{"compound": "CdTeO4 (cadmium tellurate)", "space_group": "P2_1/c, #14", "method": "r²SCAN+rVV10", "density [g/cm³]": 6.78, "cohesive energy [eV/atom]": 3.78}
{"compound": "ScFe6B6", "space_group": "Cmmm, #65", "method": "DFT (r2SCAN)", "density [g/cm³]": 6.12, "energy above competing phases [meV/atom]": 130, "cohesive energy [eV/atom]": 5.62, "states at Fermi level [per eV per atom]": 0.34}
{"compound": "La3ThPO5", "space_group": "P3m1, #156", "method": "DFT (r2SCAN)", "density [g/cm³]": 6.99, "cohesive energy [eV/atom]": 6.93}
{"compound": "delafossite copper aluminum dioxide", "space_group": "R-3m, #166", "method": "DFT (r2SCAN)", "density [g/cm³]": 5.14, "energy above competing phases [meV/atom]": -27, "cohesive energy [eV/atom]": 5.58, "measured": "density 5.104 g/cm³ (rhombohedral, X-ray)"}
{"compound": "thiospinel CuIr2S4", "space_group": "Fd-3m", "method": "DFT (r2SCAN)", "density [g/cm³]": 8.00, "energy above competing phases [meV/atom]": -42, "cohesive energy [eV/atom]": 4.77, "states at Fermi level [per eV per atom]": 0.56, "measured": "density 7.84 g/cm³ (cuproiridisite)"}
{"compound": "NaHf4P5", "space_group": "R-3m", "method": "DFT (r2SCAN)", "density [g/cm³]": 7.72, "energy above competing phases [meV/atom]": 30, "cohesive energy [eV/atom]": 5.57, "states at Fermi level [per eV per atom]": 0.22}
{"compound": "Li4SiTe2S2", "space_group": "Pnma", "method": "DFT (r2SCAN)", "density [g/cm³]": 3.07, "energy above competing phases [meV/atom]": 21, "cohesive energy [eV/atom]": 3.45}
{"compound": "SrV2O6 (strontium metavanadate)", "space_group": "C2/m, #12", "method": "r²SCAN+rVV10", "density [g/cm³]": 3.62, "energy above competing phases [meV/atom]": 41, "cohesive energy [eV/atom]": 6.04}
{"compound": "Pd3ThSe4", "space_group": "Pm-3n", "method": "r²SCAN+rVV10", "density [g/cm³]": 8.36, "energy above competing phases [meV/atom]": 33, "cohesive energy [eV/atom]": 4.75, "states at Fermi level [per eV per atom]": 0.33}
{"compound": "ZrSiS4", "space_group": "P-1, #2", "method": "r²SCAN+rVV10", "density [g/cm³]": 3.06, "energy above competing phases [meV/atom]": 20, "cohesive energy [eV/atom]": 5.11}
{"compound": "Ruddlesden-Popper Sr2TiO4", "space_group": "I4/mmm", "method": "DFT (r2SCAN)", "density [g/cm³]": 5.01, "energy above competing phases [meV/atom]": -11, "cohesive energy [eV/atom]": 6.15, "measured": "density 4.7 g/cm³"}
{"compound": "CsPt", "space_group": "Pm-3m, #221", "method": "DFT-PBE", "density [g/cm³]": 8.16, "energy above competing phases [meV/atom]": 803, "cohesive energy [eV/atom]": 2.36, "states at Fermi level [per eV per atom]": 1.13}